1. amorphous SiO2 surface carrying 4.1 × 10¹⁴ OH/cm², band of the antisymmetric deformation of CH3 bonded to N (mixed with the umbrella of CH3 bonded to N; 8 modes per cell) at the reacting site before the step O-H* + O-Hf(C5H5)(NMe2)2* → (O)2Hf(C5H5)(NMe2)* + HNMe2 (earlier: HfCp(NMe2)3 binds at O-H and loses NMe2 as HNMe2), computational cell 1.5 nm² in area: PBEsol (remark: not checked against measurements; one small patch, and a learned potential made the glass; rough, from few k-points) IR band intensity per simulation cell (sum over both field directions parallel to the surface) 75 km/mol
2. β-Si3N4(0001) with surface densities of 6.0 nm⁻² for NH2 and 6.0 nm⁻² for NH, band of the symmetric N-H stretch of hydrogen-bonded NH2 bonded to Si (the higher in wavenumber of 2 such; 2 modes per cell) at the reacting site after the step N-MoF5* + NH3 → N-MoF4(NH2)* + HF (earlier: MoF6 binds at N-H and loses F as HF; one surface proton had also moved), computational cell 1.5 nm² in area: PBEsol (remark: not checked against measurements; the product may have lower forms) integrated IR absorption intensity per cell, polarised along the surface normal 12 km/mol
3. clean, 2×1-reconstructed (001) face of silicon, band of the scissor of GeH2 bonded to Ge and Si (mixed with the scissor of GeH2 bonded to Ge; one mode per cell) at the reacting site after the step Ge2H6(g) → Ge2H5* + H* (at neighbouring atoms of two dimers in one row (bare Si and bare Si)), computational cell 2.4 nm² in area: r²SCAN+rVV10 (remark: not checked against measurements; this method's intensities are noisy on Si and Ge, and weak ones by twofold or more; the product may have lower forms) integrated IR absorption intensity per cell, polarised along the surface normal 36 km/mol
4. bare monoclinic HfO2(-111), band of the rock of CH3 bonded to Si (mixed with the antisymmetric Si-C stretch of CH3 bonded to Si; the 3rd highest in wavenumber of 3 such; 3 modes per cell) at the reacting site after the step SiMe3(NMe2) → SiMe3* + NMe2*, 1.3 nm² cell: r²SCAN+rVV10 (remark: not checked against measurements; the product may have lower forms) integrated IR absorption intensity per cell, polarised along the surface normal 0.2 km/mol